{"formula": "Si(100)-p(2×2) (clean, buckled dimers)", "case": "surface Si atom (bonded to 3 Si, and to Si of the adsorbate; 0.2 Å below the adsorbate-free surface's top heavy atom) beside the adsorbed product of the step SiMe3(NMe2) → SiMe3* + NMe2*, adsorbate coverage of 0.85 per nm²", "xc": "r2SCAN ΔSCF on r2SCAN+rVV10 geometries", "remark": "its lab check passed, but had no case like this; the product may have lower forms", "Si 2p3/2 XPS peak position on a binding-energy scale zeroed at the adsorbate-free surface's vacuum level and calibrated with one measured line [eV]": 104.17, "Si 2p3/2 relative binding energy (substrate line set to zero) [eV]": -0.07, "Si 2p3/2 CLS in the initial-state approximation, relative to the substrate peak [eV]": -0.16, "final-state contribution to the Si 2p3/2 core-level shift relative to the substrate peak [eV]": 0.09}
{"formula": "dried amorphous SiO2 surface with strained, exposed Si and a free OH density of 1.4 nm⁻²", "case": "Si atom (bonded to O and 3 C) of intact adsorbed SiMe3(OEt), adsorbate coverage of 0.69 per nm²", "xc": "HSE06 ΔSCF on r2SCAN+rVV10 geometries", "remark": "its lab check passed, but had no case like this; one small patch, and a learned potential made the glass; the surface is metastable, as it has a lower form", "Si 2p3/2 XPS peak position on a binding-energy scale zeroed at the adsorbate-free surface's vacuum level and calibrated with one measured line [eV]": 107.58, "Si 2p3/2 relative binding energy (substrate line set to zero) [eV]": -1.27}
{"formula": "bare (0001) β-Si3N4", "case": "surface Si atom (bonded to 3 N; level with the adsorbate-free surface's top heavy atom) beside adsorbed atomic O, adsorbate coverage of 0.67 per nm²", "xc": "PBEsol ΔSCF on r2SCAN+rVV10 geometries", "remark": "its lab check passed, but had no case like this; the surface is metastable, as it has a lower form; a bond of the surface opens", "Si 2p3/2 XPS peak position on a binding-energy scale zeroed at the adsorbate-free surface's vacuum level and calibrated with one measured line [eV]": 106.64, "Si 2p3/2 relative binding energy (substrate line set to zero) [eV]": -0.08}
{"formula": "clean Rh(111)", "case": "Si atom (in SiH; bonded to H, and to 3 Rh of the surface; one of 2 alike) of reacted Si2H6 (split into H2Si2 (on Rh) and 4 × H (on Rh)), adsorbate coverage of 1.01 per nm²", "xc": "RPBE ΔSCF on r2SCAN+rVV10 geometries", "remark": "its lab check passed, but had no case like this; other products may be lower", "binding energy of the Si 2p3/2 photoemission line (zero at the Fermi level, calibrated using one measured line) [eV]": 99.31}
{"formula": "bare CoSi2(111), ending in a Si-Co-Si trilayer", "case": "surface Si atom (bonded to 3 Co and 3 Si, and to N of the adsorbate; 0.1 Å below the adsorbate-free surface's top heavy atom) beside intact adsorbed MeNH2, coverage 0.91 per nm²", "xc": "PBEsol ΔSCF on r2SCAN+rVV10 geometries", "remark": "its lab check passed, but had no case like this", "binding energy of the Si 2p3/2 photoemission line (zero at the Fermi level, calibrated using one measured line) [eV]": 99.66, "Si 2p3/2 relative binding energy (substrate line set to zero) [eV]": 0.08}
{"formula": "bare NiSi(010), in the setting Pnma, whose b is the shortest axis", "case": "surface Si atom (bonded to 4 Ni and Si, and to P of the adsorbate; 0.1 Å above the adsorbate-free surface's top heavy atom; one of 2 alike) beside reacted PH3 (split into PH2 (on Si) and H (on Si)), coverage 0.89 per nm²", "xc": "PBEsol ΔSCF on r2SCAN+rVV10 geometries", "remark": "its lab check passed, but had no case like this; the thin slab distorts; the surface is metastable, as it has a lower form; other products may be lower", "binding energy of the Si 2p3/2 photoemission line (zero at the Fermi level, calibrated using one measured line) [eV]": 99.69, "Si 2p3/2 relative binding energy (substrate line set to zero) [eV]": -0.08}
{"formula": "pristine (-111) facet of m-ZrO2", "case": "Si atom (in C3H9Si; bonded to 3 C, and to O of the surface) of reacted SiHMe3 (split into C3H9Si (on O) and H (on Zr)), adsorbate coverage of 0.75 per nm²", "xc": "r2SCAN ΔSCF on r2SCAN+rVV10 geometries", "remark": "its lab check passed, but had no case like this; other products may be lower", "Si 2p3/2 XPS peak position on a binding-energy scale zeroed at the adsorbate-free surface's vacuum level and calibrated with one measured line [eV]": 105.99}
{"formula": "clean Cu(111)", "case": "Si atom (in Cl3Si; bonded to 3 Cl, and to Cu of the surface) of reacted SiCl4 (split into Cl3Si (on Cu) and Cl (on Cu)), adsorbate coverage of 1.14 per nm²", "xc": "r2SCAN ΔSCF on r2SCAN+rVV10 geometries", "remark": "its lab check passed, but had no case like this; other products may be lower", "binding energy of the Si 2p3/2 photoemission line (zero at the Fermi level, calibrated using one measured line) [eV]": 101.47}